compound & space group & theory & result \\
\hline
tetragonal CaTlLiF$_{6}$ & #102 & r²SCAN shifted to the HSE06 gap & refractive index for 589 nm light polarised normal to the c axis 1.51; RI at 589 nm (along c) 1.55 \\
Cs4Bi2O5 & Cm & r²SCAN+rVV10 shifted to the HSE06 gap & n (E ∥ a, λ = 589 nm) 1.89; index of refraction at 589 nm for light polarized perpendicular to the ab-plane 1.95; b-axis refractive index at 589 nm 1.96 \\
monoclinic CuK$_{3}$P$_{2}$S$_{7}$ & #14 & r²SCAN+rVV10 shifted to the HSE06 gap & refractive index (589 nm, nearly ⊥ ab plane) 2.10; principal refractive index at 589 nm (8° from a) 2.19; b-axis refractive index at 589 nm 2.23 \\
Rb3YNp2S6 & C2/m & r²SCAN+rVV10 shifted to the HSE06 gap & index of refraction at 589 nm for light polarized perpendicular to the ab-plane 2.20; n (E ∥ a, λ = 589 nm) 2.80; b-axis refractive index at 589 nm 2.81 \\
monoclinic NpY$_{2}$K$_{2}$O$_{6}$ & #12 & r²SCAN shifted to the HSE06 gap & index of refraction at 589 nm for light polarized perpendicular to the ab-plane 1.70; principal refractive index at 589 nm (6° from a) 1.82; refractive index at 589 nm in a direction 6° from the b axis 1.82 \\
hexagonal Te$_{2}$Se & #186 & r²SCAN shifted to the HSE06 gap+SOC & refractive index for 589 nm light polarised normal to the c axis 5.56; RI at 589 nm (along c) 6.72 \\
trigonal SnYNaCl$_{6}$ & #163 & r²SCAN+rVV10 shifted to the HSE06 gap & refractive index for 589 nm light polarised normal to the c axis 1.95; RI at 589 nm (along c) 1.93 \\
orthorhombic MoW$_{11}$O$_{36}$ & #47 & r²SCAN shifted to the HSE06 gap & n (E ∥ a, λ = 589 nm) 2.88; b-axis refractive index at 589 nm 2.67; RI at 589 nm (along c) 2.71 \\